First-principles data

compound	case	theory	remark	log10 of the defect's diffusivity in cm²/s (charge +2, at 100 °C)	log10 of the defect's diffusivity in cm²/s (charge +2, at 200 °C)	log10 of the defect's diffusivity in cm²/s (charge +2, at 300 °C)	log10 of the defect's diffusivity in cm²/s (charge +2, at 400 °C)
oxygen vacancy in amorphous InGaZnO4	simulation cell of 168 atoms, sample ID 6	HSE06 + transition-state theory with r2SCAN prefactors	a learned potential made the glass; not checked against measurements	-19.7	-15.8	-13.3	-11.6